DFT results

Co7Ni [P4/nmm]; DFT (r2SCAN); enthalpy of formation: 0.0 eV per atom
Nb2Ni3CdSn3 [Imm2]; DFT (r2SCAN); theoretical direct band gap: 0.88 eV
Co1 O5 P1 V1 [No. 15]; r2SCAN+U; largest atomic magnetic moment: 2.64 μ_B; μ_0M: 0.66 T; energy of the lowest non-ferromagnetic order relative to the ferromagnetic state: 5.5 meV per magnetic atom
Fe2 O4 Sr1 [No. 36]; hybrid DFT (HSE06); enthalpy of formation: -2.2 eV per atom
N1 Na1 Zn1 [No. 129]; DFT (r2SCAN); density ρ: 4.51 g/cm³; signed distance to the hull of all other phases (positive above): 70 meV/atom; cohesive energy per atom: 2.49 eV per atom
C3 Nb2 S1 Sc2 [No. 194]; DFT (r2SCAN); net magnetization: 0.0 μB/atom
GaSi6P [I-4]; hybrid DFT (HSE06); theoretical direct band gap: 0.97 eV
LiYTe2 [R-3m]; r2SCAN+rVV10; enthalpy of formation: -1.5 eV per atom
F1 Mn6 O12 Sr1 [No. 1]; DFT (r2SCAN) (remark: the magnetic order is undecided); largest atomic magnetic moment: 3.11 μ_B; μ_0M: 0.46 T; energy of the lowest non-ferromagnetic order relative to the ferromagnetic state: -19.7 meV per magnetic atom
Al1 Na1 O4 Zn2 [No. 82]; hybrid DFT (HSE06); net magnetization: 0.0 μB/atom
Mn1 O1 [No. 150], transition: Néel; r2SCAN+U fit to orders; Weiss temperature θ from a fit to spin-configuration energies: -1042 K; vs observed: Mn1 O1 (fcc, Fm-3m): Curie-Weiss temperature = -610 K
Ni1 O3 Tm1 [No. 14]; r2SCAN+U; density ρ: 8.92 g/cm³; signed distance to the hull of all other phases (positive above): -30 meV/atom
Eu1 Tl3 [No. 221]; DFT (r2SCAN); enthalpy of formation: -0.3 eV per atom
RbCoS2 [C2/c], kelvin: 600; PBEsol+DMFT at 600 K, paramagnetic; E_g (DMFT, paramagnetic): 0.0 eV; DMFT mass enhancement: 1.7; coefficient of the T-linear electronic heat capacity per formula unit in DMFT: 20.2 mJ/(mol K²); maximum single-axis long-lived local moment of the paramagnetic phase from DMFT: 0.7 μ_B; largest unscreened (instantaneous) local moment along one axis within DMFT: 1.71 μ_B
Sr2CrO3 [Imm2]; r2SCAN+U; density ρ: 5.12 g/cm³; signed distance to the hull of all other phases (positive above): 18 meV/atom
F6 K1 V1 [No. 166]; PBE+U; theoretical direct band gap: 3.11 eV